HSE06 gives fergusonite LuNbO4 (C2/c) a magnetization M of 0.00 μB/atom. r2SCAN predicts that Nb2Fe3Ir (P63/mmc) has a magnetization M of 0.00 μB/atom. r2SCAN predicts that monoclinic CoGe (C2/m) has a magnetization M of 0.00 μB/atom. r2SCAN predicts that trigonal Na8Tl7PbNi8F48 (P3, trigonal) (remark: the magnetic order is undecided) has a magnetization M of 0.01 μB/atom.